DFT results

Pd<sub>5</sub>AgGa in P4/mmm was studied in DFT (r2SCAN), where its average volume of palladium atoms by Bader partitioning equals 16.9 Å^3, its average volume of silver atoms by Bader partitioning equals 15.4 Å^3 and its average volume of gallium atoms by Bader partitioning equals 11.1 Å^3.